| formula | method | remark | activation barrier from the adsorbed reactant [eV] | energy of the transition state relative to the gas-phase reactant [eV] |
|---|---|---|---|---|
| H-transfer step from adsorbed CH$_2$CHCHCH$_2$ to the Ru(0001) surface, CH$_2$CHCHCH$_2$* → CH$_2$CHCHCH* + H* | r2SCAN+rVV10//rev-vdW-DF2 | the same calculation in rev-vdW-DF2 missed its lab check | 0.34 | -2.56 |